First-principles data

Within DFT (PBEsol), VNbO4 [Pc] is found to have a smallest separation between any vanadium atom and another atom of 1.929 Å.

TiVO4 [P2] was studied in DFT (PBE), where its smallest separation between any vanadium atom and another atom equals 1.767 Å.